{"compound": "atomic N adsorbed on Si(100)-(2×1), with one F on each dimer atom", "system": "coverage 0.85 per nm²", "method": "HSE06-D3//r2SCAN+rVV10", "remark": "not checked against measurements; the gap nearly closes, so it's sensitive to the cell and method; a bond of the surface opens", "ΔE_ads (negative means binding) [eV]": -5.13, "E_ad referenced to 0.5 N2 [eV]": -0.22}